First-principles data

Task: estimate the DFT (r2SCAN) result for ordered Cd0.2Zn0.8Se0.4Te0.6 (#160) ([1-100] axis strained uniaxially by -1%).
Answer: energy relative to the unstrained cell 0.526 meV/atom and uniaxial stress, positive in tension -0.618 GPa

Task: estimate the PET-OMAD-S (machine-learned potential) result for Lu10CuAu (#139) ([001] axis strained uniaxially by +2.4%).
Answer: energy relative to the unstrained cell 1.805 meV/atom and uniaxial stress, positive in tension 1.014 GPa

Task: estimate the SG4 result for Ag2CdGeSeTe3 (#8) ([100] axis strained uniaxially by +2%).
Answer: energy relative to the unstrained cell 1.283 meV/atom and uniaxial stress, positive in tension 0.706 GPa

Task: estimate the DFT-LDA result for ordered Mg0.5Zn0.5Se0.25Te0.75 (#115) (+1.5% shear, axes [100] and [001]).
Answer: energy relative to the unstrained cell 0.333 meV/atom and shear stress 0.260 GPa

Task: estimate the DFT (r2SCAN) result for ordered Cd0.25Hg0.5Zn0.25S (#8) ([100] axis strained uniaxially by -1%).
Answer: energy relative to the unstrained cell 0.532 meV/atom and uniaxial stress, positive in tension -0.704 GPa

Q: What does DFT (PBEsol) give for KAg3ZrSe4 (#215) ([110] axis strained uniaxially by +0.8%)?
A: The energy relative to the unstrained cell is 0.012 meV/atom and the uniaxial stress, positive in tension is 0.017 GPa.

Task: estimate the rigid-ion Morse (force field) result for MgZnO2 (P4/nmm) (-3% biaxial strain in the (001) plane).
Answer: energy relative to the unstrained cell 20.33 meV/atom and mean in-plane stress, positive in tension -12.65 GPa

Q: What does DFT-LDA give for Mg3ZnO4 (P4/mmm) (-4.5% uniaxial strain along [100], other dimensions held)?
A: The energy relative to the unstrained cell is 23.11 meV/atom and the uniaxial stress, positive in tension is -18.38 GPa.